Compound  Space group  Case  Theory  Remark  Result
KGaPo₂  I4/mcm  -  r2SCAN meta-GGA  -  orientationally averaged effective hole mass (harmonic average) 0.513 mₑ
Cs2K2CdAs2  R-3m  -  DFT-LDA  -  orientationally averaged effective hole mass (harmonic average) 1.114 mₑ
BeCu2GeS4  C2  -  GGA-PBEsol  doubtful: it relaxed to a cell whose proportions differ from the given one's by over 8%  orientationally averaged effective hole mass (harmonic average) 0.433 mₑ; median optical excitation energy 4.512 eV
PbCl3  Fm-3m  -  r2SCAN meta-GGA  -  orientationally averaged effective hole mass (harmonic average) 0.630 mₑ
Na₃LiB₄C₄  P-6m2  -  HSE06 hybrid DFT  -  orientationally averaged effective hole mass (harmonic average) 0.327 mₑ; G_VRH 113.5 GPa; Young's modulus (Voigt–Reuss–Hill average) 271.1 GPa; elastic stiffness constant C11 544.7 GPa; elastic stiffness constant C12 81.26 GPa; elastic stiffness constant C13 0.36 GPa
ZrS₂I₂  C2/m  -  r2SCAN+D3(BJ)  doubtful: two programs disagree under rVV10  orientationally averaged effective hole mass (harmonic average) 1.859 mₑ
Cd₄MgZn₃O₈  P1  -  r2SCAN meta-GGA  -  orientationally averaged effective hole mass (harmonic average) 0.414 mₑ; mixing enthalpy with respect to Cm CdZnO₂ and Cm CdMgO₂ -0.836 meV/atom
RbLiSnBr₅Cl  P1  -  GGA-PBEsol  doubtful  orientationally averaged effective hole mass (harmonic average) 2.029 mₑ
Zr₃Pd₃GeSi₂  Imm2  -  GGA-PBEsol  -  orientationally averaged effective hole mass (harmonic average) 0.575 mₑ; median optical excitation energy 2.921 eV
KLiNb₂O₆  R3  -  GGA-PBEsol  doubtful  orientationally averaged effective hole mass (harmonic average) 2.349 mₑ
GaAlSeS  P3m1  -  r2SCAN meta-GGA  -  orientationally averaged effective hole mass (harmonic average) 0.584 mₑ
PoHgSe₂  C2/m  nanosheet, thickness of 4 layers  MGGAC  -  orientationally averaged effective hole mass (harmonic average) 0.492 mₑ
SrSb2O6  C2/m  -  GGA-PBEsol  doubtful  orientationally averaged effective hole mass (harmonic average) 4.284 mₑ
BaPbSr₂Hf₂S₈  Amm2  -  r2SCAN meta-GGA  doubtful  orientationally averaged effective hole mass (harmonic average) 0.983 mₑ
SnZnSSe  R3m  nanosheet, thickness of 3 layers  DFT-LDA  -  orientationally averaged effective hole mass (harmonic average) 1.618 mₑ
At2Br  C2  -  DFT-LDA  -  orientationally averaged effective hole mass (harmonic average) 0.373 mₑ
HgB2C8N8  P-3m1  -  mTASK  doubtful  orientationally averaged effective hole mass (harmonic average) 3.049 mₑ
VMnAl₂  F-43m  -  r2SCAN+SOC  -  orientationally averaged effective hole mass (harmonic average) 0.488 mₑ
InSiS3  C2/m  -  mTASK  doubtful  orientationally averaged effective hole mass (harmonic average) 1.307 mₑ
KCuH₂  I-42d  -  GGA-PBEsol  -  orientationally averaged effective hole mass (harmonic average) 0.605 mₑ; G_VRH 16.34 GPa; Young's modulus (Voigt–Reuss–Hill average) 42.44 GPa; elastic stiffness constant C11 72.50 GPa; elastic stiffness constant C12 11.19 GPa; elastic stiffness constant C13 26.33 GPa
Ca₁₀N₄Se₃S  P1  -  GGA-PBEsol  doubtful  orientationally averaged effective hole mass (harmonic average) 0.595 mₑ
MgZn₅STe₂Se₃  Pm  -  GGA-PBEsol  -  orientationally averaged effective hole mass (harmonic average) 0.239 mₑ; mixing enthalpy with respect to Pm MgZn₅SSe₅ and Pm MgZn₅STe₅ 1.997 meV/atom
GaAl4As3Sb2  I-4m2  -  GGA-PBEsol  -  orientationally averaged effective hole mass (harmonic average) 0.169 mₑ; G_VRH 34.72 GPa; Young's modulus (Voigt–Reuss–Hill average) 87.94 GPa; elastic stiffness constant C11 116.0 GPa; elastic stiffness constant C12 25.45 GPa
HfSnGe₂O₈  Cmmm  -  r2SCAN meta-GGA  -  orientationally averaged effective hole mass (harmonic average) 1.561 mₑ
BaSbO₃  R-3  -  vdW-DF-C09  -  orientationally averaged effective hole mass (harmonic average) 0.634 mₑ; highest phonon frequency at q = 0 for the cell used in the calculation 543.1 cm⁻¹
double perovskite MgLa₂ZrO₆  -  -  r2SCAN+D3(BJ)  doubtful  orientationally averaged effective hole mass (harmonic average) 1.821 mₑ
K₂MnI₅  I4mm  -  r2SCAN+rVV10  doubtful  orientationally averaged effective hole mass (harmonic average) 0.252 mₑ
Ga4BNP4  Cm  -  r2SCAN+D3(BJ)-ATM  -  orientationally averaged effective hole mass (harmonic average) 0.256 mₑ
Be₆NiO₈  Fm-3m  -  HSE12  -  orientationally averaged effective hole mass (harmonic average) 1.272 mₑ; G_VRH 144.0 GPa; Young's modulus (Voigt–Reuss–Hill average) 358.9 GPa; elastic stiffness constant C11 322.7 GPa; elastic stiffness constant C12 191.7 GPa; elastic stiffness constant C44 242.2 GPa
Na₃YCl₆  R-3  -  r2SCAN meta-GGA  doubtful  orientationally averaged effective hole mass (harmonic average) 3.172 mₑ
Sr₃PbTe₄  P4/mmm  -  r2SCAN+rVV10  -  orientationally averaged effective hole mass (harmonic average) 0.228 mₑ
CsLiTiF6  P312  -  GGA-PBEsol  -  orientationally averaged effective hole mass (harmonic average) 2.349 mₑ; G_VRH 11.29 GPa; Young's modulus (Voigt–Reuss–Hill average) 29.50 GPa; elastic stiffness constant C11 43.83 GPa; elastic stiffness constant C12 18.48 GPa